First-principles data

At the r²SCAN level, the H-H pair (Hᵢ–Hᵢ) in CaF₂ (Fm-3m, cubic) (net charge 0 e) (remark: such values missed their lab check, which had only other elements) shows a fluorine 1s initial-state chemical shift in binding energy, referenced to the perfect lattice and averaged over the 6 atoms in the lower-valued of 2 distinct sets lying 2.4 Å from the centre of the defect of -0.02 eV, an average initial-state F 1s core-level shift (CLS, binding-energy scale) from pristine bulk for 2 atoms in the shell 2.4 Å from the defect center, higher in value of the shell's 2 environments of 0.07 eV and a Ca 2p binding-energy shift from the defect-free crystal in the initial-state approximation (average of 6 atoms 2.7 Å from the defect center) of 0.13 eV.